DFT results

According to DFT-r2SCAN, the (100) surface of Mg2SSe (Pmmn) (3.8 Å film) has an electron affinity of 3.14 eV.

At the DFT-HSE06 level, copper diselenide (CuSe2) (P63/mmc, no. 194) shows a density of states within about 0.2 eV of the Fermi level of 0.408 states/eV per atom.

According to DFT-PBEsol, Cr3Pd (Pm-3n, no. 223) has a bulk modulus of 260 GPa.

According to DFT-r2SCAN, the (10-11) facet of Ta3C2 (R-3c, no. 167) (9.0 Å film) has a density of states within about 0.2 eV of the Fermi level of 0.519 states/eV per atom.

According to HSE12s, the (11-20) facet of Ni3Fe (R-3m, no. 166) (7.4 Å film) has a calculated band gap of 0.00 eV.

According to MS1, BaAuAl6 (P4/mmm, no. 123) has a density of states within about 0.4 eV of the Fermi level of 0.249 states/eV per atom.

At the DFT-PBEsol level, a 2D form of SrO4Cl2 shows an ionization energy of 4.76 eV.

According to DFT-HSE06, the (110) facet of Sc4PtIn3 (P4/mmm, no. 123) (6.8 Å film) (remark: doubtful) has a density of states within about 0.2 eV of the Fermi level of 0.569 states/eV per atom.

At the rVV10 level, the (10-10) facet of Rb2CdSnCl6 (R-3, no. 148) (4.4 Å film) shows a surface energy of 0.20 J/m².

At the N12 level, CsRbLa2O4 (P-6m2) shows a hole mass (harmonic mean over directions) of 1.742 m_e.

At the DFT-r2SCAN level, the (001) surface of NbSeI (F-43m) (10.7 Å film) shows an electron affinity of 4.39 eV.

According to vdW-DF3-opt2, BaPtZnIn (R3m) has a density of states within about 0.2 eV of the Fermi level of 0.508 states/eV per atom and a mean Fermi velocity of 4.691 10⁵ m/s.

At the DFT-PBEsol level, the (010) facet of AgCuSnTe3 (P21/m, no. 11) (4.3 Å film) shows an electron affinity of 4.46 eV.

According to HSE06+D3(BJ), Pb replacing Sb (Pb_{Sb}) in SbAsS3 (Pnma, no. 62) (1 in 8) (remark: doubtful: it includes the strain energy of another functional's geometry) has a substitution energy of 0.09 eV.

According to r²SCAN+D3(BJ)+SOC, the (100) surface of CdZnS2 (Pmn21) (3.9 Å film) (remark: doubtful: it includes the strain energy of another functional's geometry) has a surface energy of 0.49 J/m².

According to DFT-HSE06, Ga7N3As4 (R3, no. 146) has a calculated widest gap near the Fermi level of 1.267 eV and a calculated gap between filled and empty levels of 1.267 eV.